Calculated properties

cubic SrCa₃Mg (space group Pm-3m), Sc-for-Sr substitution, sublattice concentration 1/6 by r2SCAN (remark: doubtful: it includes the strain energy of another functional's geometry) -> substitution energy 0.58 eV